Calculated properties

* Fe<sub>2</sub>Co<sub>2</sub>Ge, thin film exposing the (0001) face, about 12 Å thick (on the ordered crystal's own axes): DFT-PBEsol net moment 1.5 μB/atom
* WMoSSe<sub>3</sub>, In substituting for W in a sheet, 1 in 6: DFT-r2SCAN (remark: doubtful) ionization energy 5.5 eV
* InGa2N2As (Imm2), (010) surface, 7.3 Å film: DFT-HSE06 density of states within about 0.2 eV of the Fermi level 0.095 states/eV per atom
* In<sub>2</sub>AlPAs<sub>2</sub> (P-3m1), (10-10) face, 10.0 Å film: DFT-HSE06 density of states within about 0.2 eV of the Fermi level 0.205 states/eV per atom
* In2Al3PSb4 (Imm2), neutral P-on-Sb antisite (site 1 of 4), 50-atom cell: HSEsol calculated widest gap near the Fermi level 0.912 eV, calculated gap between filled and empty levels 0.912 eV
* Sr2AsBr (I41/amd): DFT-PBEsol mean electron mass 0.36 m_e
* Ba2CaRuO6 (I4/m), S substituting for O (site 1 of 2), 16.7% S: DFT-r2SCAN (remark: not the ground state) density of states within about 0.4 eV of the Fermi level 0.435 states/eV per atom, spin polarisation near the Fermi level 51.37 %, net spin moment of the cell 2.011 μB, largest spin moment on one atom 1.295 μB
* Co<sub>4</sub>AgSe<sub>8</sub> (F-43m), (001) face, 5.0 Å film: HSE12 (remark: doubtful: the cells may be in different spin or electronic states, so their differences needn't come from the stated change) work function 5.5 eV
* MgSnO<sub>2</sub> (Fmm2): DFT-HSE06 calculated widest gap near the Fermi level 3.579 eV, calculated gap between filled and empty levels 3.579 eV
* MoNi<sub>2</sub>Si<sub>2</sub> (P4/mbm), neutral antisite Si on the Mo sublattice, 30-atom cell: DFT-HSE06 density of states within about 0.4 eV of the Fermi level 0.182 states/eV per atom
* Cr<sub>2</sub>FeAl (F-43m), (110) face, 8.0 Å film: DFT-PBEsol (remark: doubtful) mean distance to the nearest neighbour 2.342 Å, distance between the film's outermost nuclei 6.631 Å, shortest distance between two atoms 2.228 Å
* La<sub>4</sub>Te<sub>7</sub> (Cmm2): DFT-HSE06 density of states within about 0.4 eV of the Fermi level 0.126 states/eV per atom